First-principles data

Task: estimate the r2SCAN+rVV10 result for the band of the antisymmetric C-H stretch of CH3 bonded to N (the lower in wavenumber of 2 such; 3 modes per cell) at the reacting site after the step O-Hf(C5H5)(NMe2)2* → O-HfH(C5H5)(NMe2)* + MeN=CH2 (earlier: HfCp(NMe2)3 binds at O-H and loses NMe2 as HNMe2) on (101)-oriented alpha-cristobalite SiO2 with 4.9 Q3 Si-OH surface sites per nm² (1.6 nm² supercell) (remark: the product may have lower forms).
Answer: mean length of the stretching bonds 1.099 Å and Cartesian force constant between the bond's two atoms (along the bond) 28.2 eV/Å²